Compound & Symmetry & System & Method & Result \\
\hline
Cu2GaAlSe4 & I-42m & As substituting for Se, 1 in 16 & r2SCAN & lattice constant a 5.529 Å; lattice constant c 11.35 Å; mean distance from the doped site to its 4 nearest neighbours 2.367 Å; change in volume per atom 0.039 % \\
RhGa$_4$ & P$\bar{4}$2$_1$c & - & PBEsol & formation energy -0.32 eV/atom \\